Calculated properties

Q: What does DFT-PBEsol give for Zr₃CoSi₃ (space group C2/m, No. 12)?
A: The ΔEf is -0.99 eV per atom.

Q: What does SevenNet-l3i5 (machine-learned potential) give for VNi7 (space group I4/mmm)?
A: The ΔEf is -0.13 eV per atom.

Q: What does MS-PBEl give for Pb₇S₃Se₃Te (space group R3m, No. 160) (remark: doubtful: it includes the strain energy of another functional's geometry)?
A: The ΔEf is -0.45 eV per atom.

Task: estimate the hybrid DFT (HSE06) result for GdSb₂O₄Cl (space group P4/mmm, No. 123) (remark: doubtful: it includes the strain energy of another functional's geometry).
Answer: ΔEf -2.04 eV per atom

Q: What does AM05 give for Zr₃VIn₂C₂ (space group P3m1, No. 156) (remark: doubtful: it includes the strain energy of another functional's geometry)?
A: The ΔEf is -0.62 eV per atom.

Task: estimate the hybrid DFT (HSE06) result for TaMn₄Au (space group F-43m, No. 216) (remark: doubtful).
Answer: ΔEf 0.21 eV per atom

Task: estimate the DFT (LDA) result for Ag₆Pd (space group R-3, No. 148) (remark: doubtful: it includes the strain energy of another functional's geometry).
Answer: ΔEf 0.00 eV per atom

Task: estimate the hybrid DFT (HSE06) result for BaZn₇O₈ (space group P3m1, No. 156) (remark: doubtful: it includes the strain energy of another functional's geometry).
Answer: ΔEf -1.60 eV per atom

Q: What does DFT (LDA) give for TaNbW₂ (space group Pmmm, No. 47) (remark: doubtful: it includes the strain energy of another functional's geometry)?
A: The ΔEf is -0.04 eV per atom.

Task: estimate the PET-OMat-S (machine-learned potential) result for BaCaFeN₂ (space group C2/m, No. 12).
Answer: ΔEf -0.64 eV per atom

Q: What does DFT (r2SCAN) give for SrMgZrVO₆ (space group F-43m, No. 216)?
A: The ΔEf is -2.94 eV per atom.

Q: What does PET-OMat-S (machine-learned potential) give for Nb4Mn3Fe (space group Pmmm)?
A: The ΔEf is -0.11 eV per atom.